First-principles data

Calculations on rock salt GaN with Sc on 25% of the cation sites (stress-free, one quasi-random Ga36Sc12N48 cell) with HSE06 on r²SCAN+rVV10 geometries (remark: not checked against measurements) yield a highest occupied level relative to that of the wurtzite phase, aligned at the anions of 0.47 eV and a LUMO level relative to the wurtzite phase's LUMO, aligned at the anions of -0.17 eV. With HSE06 on r²SCAN geometries, we obtain for the metal with the most spin at an O vacancy (charge +1) in amorphous In-Ga-Zn oxide (In:Ga:Zn = 2:3:1) (remark: not checked against measurements; a learned potential made the glass; this method's Ga and In couplings were 30 to 70% too small in two measured radicals; the isotropic part lacks core polarization; such forms are almost never the stable ones; some sites may ionize in a larger cell) an isotropic ¹¹⁵In hyperfine coupling (mean over 9 sites where that is In) of 4755 MHz, a lowest ¹¹⁵In Fermi contact hyperfine coupling over 9 sites where the metal in question is In of 2281 MHz, an A_iso(¹¹⁵In) (max. of 9 sites where that metal is In) of 7023 MHz, a scatter (1σ) of the isotropic ¹¹⁵In hyperfine coupling (over 9 sites where that is In) of 1876 MHz, an isotropic ⁶⁹Ga hyperfine coupling (mean over 16 sites where that is Ga) of 1934 MHz and an isotropic ⁶⁹Ga hyperfine coupling (lowest of 16 sites where that is Ga) of 818 MHz. With rev-vdW-DF2, we obtain for the band of the antisymmetric deformation of GeH3 bonded to Si (4 modes per cell) at the reacting site after the step Ge2H6(g) → GeH3* + GeH3* (at the two atoms of one dimer (bare Si and bare Si)) on otherwise H-covered Si(001)-2×1 (2.4 nm² cell) (remark: the product may have lower forms) an intensity-weighted band centre (harmonic) of 847 1/cm. Calculations on the ligand transfer F* + Ga(NMe2)3 → NMe2* + GaF(NMe2)2, which hands NMe2 to a top Hf atom (originally bonded to 5 F and 1 O) on amorphous HfO2 with 6.7×10¹⁴ F atoms/cm² (1.19 nm² surface cell) with RPBE//r²SCAN+rVV10 (remark: r2SCAN+rVV10 missed its lab check on barriers; a higher saddle may lie on the way; a lower path may exist; one patch of a glass that a learned potential made; the product has a lower form; the surface is metastable, as it has a lower form) yield an E_a,overall (largest rise from any state to a later one, incl. desorption) of 1.45 eV. With rev-vdW-DF2, we obtain for the reaction Rh(C2H4)(Cp)* → Rh(Cp)* + C2H4* on Rh(211) (remark: this method missed its lab check) an activation barrier relative to the adsorbed reactant of 0.31 eV. With PBE0-D3(BJ), we obtain for the gas-phase reaction VOF3 → VOF2 + F a V-F bond length to the leaving ligand in the reactant of 1.713 angstrom, a total Wiberg-Mayer bond index to the leaving ligand of 0.83, a relaxed force constant of the bond that breaks of 501 N/m, a Σq_Bader over the atoms of the leaving ligand, reactant state of -0.58 e and an unrelaxed electronic dissociation energy of 501 kJ mol⁻¹. With RPBE//rev-vdW-DF2, we obtain for SiCl2* → SiCl* + Cl* on Ru(0001) already carrying 15.7 × 10¹⁴ Si adatoms/cm² (surface cell area 1.02 nm²) (remark: the layer is metastable) an activation barrier relative to the adsorbed reactant of 0.36 eV, a reverse barrier referenced to the products adsorbed separately of 0.45 eV, an apparent activation energy relative to the gas-phase reactant of -1.07 eV and a coverage-induced shift of the transition-state energy from its clean-surface value, both relative to the gas phase of 1.31 eV. With rev-vdW-DF2 with HSE06 band edges, we obtain for interstitial Cr in baddeleyite (zirconium oxide) (μ_i = μ_i(pure element) for every species) (remark: a lower state may be missing; not checked against measurements) a formation energy for E_F in the middle of the band gap of 1.28 eV and a preferred defect charge q with the electron chemical potential at mid-gap of 2 e.